Computed values

compound, case, functional, remark, result
"2×1-reconstructed Si0.5Ge0.5(100) surface, one Cl per dimer atom", "etch step (*Si)GeCl3 → *SiCl + GeCl2(g) (GeCl2 leaving; once the site has reacted with 2 Cl2), four-coordinate germanium site, initial bond distances 2.17, 2.17 and 2.17 Å to chlorine and 2.52 Å to silicon, 1.22 nm² cell", HSE06-D3(BJ)//r2SCAN+rVV10, r2SCAN+rVV10 missed its lab check on barriers; includes the strain of a crowded layer; one random arrangement of the alloy, barrier height 0.36 eV
α-cristobalite SiO2(101) with 4.9 single silanols per nm², "reaction O-H* + SbI3 → O-SbI2* + HI (first ligand exchange), 1.63 nm² cell", rev-vdW-DF2//r2SCAN+rVV10, r2SCAN+rVV10 missed its lab check on barriers; a higher saddle may lie on the way, "Ea from the adsorbed state 0.89 eV; transition state energy with respect to the isolated reactants 0.21 eV; activation energy of the reverse reaction starting from the adsorbed products 0.09 eV; energetic span of the reaction path, desorption included (largest rise from any state to a later one) 1.19 eV"
otherwise H-covered Ge(001) with a (2×1) reconstruction, "reaction Si2H5* + H* → SiH2* + SiH4(g) (elimination from an adsorbed fragment; the group's SiH3 leaves with the other site's H, and its Si atom bonds to that site) at the two atoms of one dimer (Ge-Si2H5 and Ge-H), 2.56 nm² simulation cell", rev-vdW-DF2//r2SCAN+rVV10, not checked against measurements; a lower path may exist; a spin crossing wasn't calculated, forward activation energy 2.06 eV; activation energy of the reverse reaction starting from the adsorbed products 1.18 eV
AlN(10-10) slab whose top Al atoms each carry one NH2 and whose top N atoms each carry one H, "reaction N-H* + BCl3 → N-BCl2* + HCl (first ligand exchange), computational cell spanning 0.93 nm^2", HSE06-D3(BJ)//r2SCAN+rVV10, r2SCAN+rVV10 missed its lab check on barriers, activation energy Ea measured from the adsorbed state 0.30 eV; ETS relative to the separated reactants -1.59 eV; reverse barrier from an intermediate 0.24 eV
2×1-reconstructed Si(100) surface with each dimer atom capped by a single hydrogen atom, "reaction Si-H* + Al(iBu)3 → Si-Al(iBu)2* + isobutane (ligand exchange on a hydrogen-ended surface), computational cell spanning 1.18 nm^2", RPBE//r2SCAN+rVV10, not checked against measurements; crowded by its periodic images, "activation energy Ea measured from the adsorbed state 1.03 eV; ETS relative to the separated reactants 1.65 eV; Ea,rev (from adsorbed products) 1.64 eV; overall barrier for reaction and desorption, taken as the largest uphill energy difference from any earlier to any later state 1.65 eV"
amorphous Si3N4 functionalized with NH2 (4.3/nm²) and NH (4.3/nm²), "etch step (*N)SiF3 + HF(g) → *NH + SiF4(g) (HF breaking the last Si-N back bond; once the site has reacted with 2 HF; the site also has a dative bond to *NH2), silicon atom with starting bonds of 1.61, 1.61 and 1.63 Å to fluorine and 1.73 and 2.15 Å to nitrogen, losing the 1.73 Å bond, 1.16 nm² simulation cell", HSE06-D3(BJ)//r2SCAN+rVV10 with a CCSD(T) cluster correction, "r2SCAN+rVV10 missed its lab check on barriers; a barrierless path may exist; its edge-sharing tetrahedra may be unusually reactive; one patch of a glass that a learned potential made; one site of one small amorphous model; the saddle covers only part of the step; the surface is metastable, as it has a lower form", Ea (from the adsorbed state) 1.55 eV; barrier height relative to the separated reactants 0.73 eV; reverse barrier from an intermediate 1.90 eV
otherwise clean GaP(110) surface, "reaction CH3* + H* → CH4(g) (recombinative desorption) at two top atoms that face each other across a trough (Ga-CH3 and P-H), computational cell spanning 1.25 nm^2", HSE06-D3(BJ)//r2SCAN+rVV10, r2SCAN+rVV10 missed its lab check on barriers, "activation energy Ea 1.33 eV; Ea,rev (from adsorbed products) 1.78 eV"
"hydroxylated wurtzite ZnO(0001), with 5.6 bridging OH per nm²", "reaction O-Sn(iPr)(NMe2)2* + H2O → O-Sn(iPr)(NMe2)(OH)* + HNMe2 (co-reactant's ligand exchange; following O-H* + Sn(iPr)(NMe2)3 → O-Sn(iPr)(NMe2)2* + HNMe2; the grafted Sn is bonded to one O and one OH of the surface), 1.08 nm² cell", r2SCAN+rVV10, this method missed its lab check on barriers; a higher saddle may lie on the way; a lower path may exist; the barrier may be largely the molecule's release from another site; the polar slab has an unscreened field, Ea from the adsorbed state 1.13 eV; transition state energy with respect to the isolated reactants -0.06 eV; activation energy of the reverse reaction starting from the adsorbed products 0.98 eV